Computed values

## KAlSb4 [Pnma], elements: Al and K
r2SCAN results
energy of the cheapest swap of Al and K: 4.40 eV